Simulation summary

Calculations on Pd₃AgGe (P4/nmm) with r²SCAN yield a net moment of 0.00 μB per atom.

Calculations on CrRu₄Ga₂Al (I4/mmm) with r²SCAN yield a volume of 13.3 Å³ per atom.